Simulation summary

When the SrO2 (110) surface (No. 139) (SrO2-terminated, with SrO2 beneath) is calculated with r²SCAN, the surface energy per unit area is 0.63 J m-2. When the CdI2-type NiTe2 (0001) surface (Te-terminated, with Ni beneath) is calculated with r²SCAN+rVV10, the surface energy per unit area is 0.32 J m-2. We ran r²SCAN+rVV10 on the antifluorite Rb2S (110) surface (terminated by half a plane of Rb2S, with Rb2S beneath) and found that its surface energy per unit area is 0.30 J m-2. We ran r²SCAN+rVV10 on the SrCaZnSbAs (130) surface (No. 36) (Ca-terminated, with Zn beneath) and found that its surface energy per unit area is 0.74 J m-2. We ran r²SCAN on the L21 Ni2CuSn (111) surface (terminated by half a plane of Cu, with Ni beneath) and found that its surface energy per unit area is 1.65 J m-2. We ran r²SCAN+U on the perovskite GdVO3 (100) surface (terminated by 2 O, with Gd beneath) and found that its surface energy per unit area is 1.47 J m-2. When the (010) surface of ScCoGa2 (Cmcm) (ending in Sc over 2 Ga) is calculated with r²SCAN, the surface energy per unit area is 1.29 J m-2. When the Ni7B3 (10-10) surface (No. 186) (Ni-terminated, with 2 Ni beneath) is calculated with r²SCAN, the surface energy per unit area is 2.40 J m-2. We ran r²SCAN+rVV10 on the (101) surface of LaAsTe (Pnma) (ending in LaTe over Te) and found that its surface energy per unit area is 0.85 J m-2. We ran r²SCAN on the Ba2YbCu3O7 (011) surface (No. 47) (terminated by half a plane of O, with O and Cu beneath) and found that its surface energy per unit area is 1.15 J m-2. When the Ca2CrHfO6 (10-1) surface (No. 14) (O-terminated, with O and O beneath) is calculated with r²SCAN+U, the surface energy per unit area is 1.31 J m-2. When the NiHfF6 (100) surface (No. 225) (terminated by half a plane of F, with NiHfF4 beneath) is calculated with r²SCAN+U, the surface energy per unit area is 0.43 J m-2. We ran r²SCAN on the SrAgSF (102) surface (No. 129) (AgF-terminated, with S beneath) and found that its surface energy per unit area is 0.56 J m-2. We ran r²SCAN on the Fe3B4 (001) surface (No. 71) (Fe-terminated, with B beneath) and found that its surface energy per unit area is 2.19 J m-2. We ran r²SCAN on the Ba8NiPdAu2 (010) surface (No. 10) (terminated by half a plane of Ba2Pd, with Ba2Au beneath) and found that its surface energy per unit area is 0.51 J m-2. When the NaAl5Ti2O12 (010) surface (No. 55) (terminated by half a plane of NaAl, with O beneath) is calculated with r²SCAN, the surface energy per unit area is 1.21 J m-2.